First-principles data

r²SCAN+rVV10 gives the reaction O-AlMe(OiPr)* + NH2 → O-Al(OiPr)(CH2)* + NH3 (hydrogen abstraction by a radical; following O-H* + AlMe2(OiPr) → O-AlMe(OiPr)* + CH4; the grafted Al is bonded to one O and one OH of the surface) on α-cristobalite SiO2(101) with 4.9 single silanols per nm² (1.63 nm² cell) (remark: not checked against measurements; a lower path may exist; depends by tenths of an eV on whether the radical is hydrogen-bonded; depends on whether the radical takes a hydrogen bond) an E(TS) − E(adsorbed reactants) of 0.20 eV, a transition state energy E_TS referenced to the non-interacting reactants of 0.12 eV, a reverse activation energy relative to the adsorbed products of 1.18 eV and a maximum rise in energy from any state to a later one on the full reaction and desorption profile of 0.71 eV.

HSE06-D3(BJ)//r²SCAN+rVV10 gives the reaction Ge-H* + SiCl4 → Ge-SiCl3* + HCl (ligand exchange on a hydrogen-ended surface) on Ge(100)-(2×1), with one H on each dimer atom (1.28 nm² cell) (remark: not checked against measurements) a surface reaction barrier from the adsorbed reactant, E_act of 1.81 eV, a relative energy of the transition state (zero = separated reactants) of 1.31 eV, a reverse activation energy from the adsorbed products of 1.49 eV and a maximum uphill energy along the full pathway through desorption, from any state to any later one of 1.81 eV.

HSE06-D3(BJ)//r²SCAN+rVV10 gives the reaction MoCl5 → MoCl4* + Cl* at a full inhibitor layer of ethanol (bound by EtOH + OH* → C2H5O* + H2O; 5.9 per nm²) on a-HfO₂ (6.7 OH/nm²) (supercell area of 1.19 nm²) (remark: not checked against measurements; from a constrained structure, not a true saddle; its electronic state is in doubt; one patch of a glass that a learned potential made) an E_TS − E_IS, with the adsorbed state as initial state (IS) of 1.02 eV.

r²SCAN+rVV10 predicts that the etch step HCl(g) → Cl (on 3 Ta) + H (on 3 Ta) (HCl breaking its H-Cl bond) on bare θ-TaN(0001), ending in Ta (cell area 0.89 nm²) (remark: not checked against measurements; no saddle was found; the surface is metastable, as it has a lower form) has a barrier height measured from the initial state of the reaction path of 0.00 eV.